Q: What does transition-state theory on ωB97M(2)//PBE0-D3(BJ) give for the gas-phase reaction SeH(OtBu) → Se + tBuOH (remark: not checked against measurements; the products need a change of spin)?
A: The log10 k∞ (s⁻¹) at 200 °C is -5.2, the log10 k∞ (s⁻¹) at 300 °C is -2.0 and the log10 k∞ (s⁻¹) at 400 °C is 0.3.

Q: What does transition-state theory on ωB97M-V//PBE0-D3(BJ) give for the gas-phase reaction Nb(NtBu)H(NEt2)2 → Nb(NtBu)(NEt2) + HNEt2 (remark: not checked against measurements; the saddle lies below the separated products; a ground state's spin is unsure; the products need a change of spin)?
A: The log10 k∞ (s⁻¹) at 200 °C is -13.4, the log10 k∞ (s⁻¹) at 300 °C is -7.4 and the log10 k∞ (s⁻¹) at 400 °C is -3.9.

Task: estimate the transition-state theory on ωB97M(2)//PBE0-D3(BJ) result for the gas-phase reaction SnH3(NMe2) → SnH2 + HNMe2 (remark: not checked against measurements).
Answer: log10 k∞ (s⁻¹) at 200 °C -7.7, log10 k∞ (s⁻¹) at 300 °C -4.1 and log10 k∞ (s⁻¹) at 400 °C -1.5

Q: What does transition-state theory on ωB97M-V//PBE0-D3(BJ) give for the gas-phase reaction SnH3(vinyl) → SnH2 + C2H4 (remark: not checked against measurements)?
A: The log10 k∞ (s⁻¹) at 200 °C is -12.9, the log10 k∞ (s⁻¹) at 300 °C is -8.3 and the log10 k∞ (s⁻¹) at 400 °C is -5.0.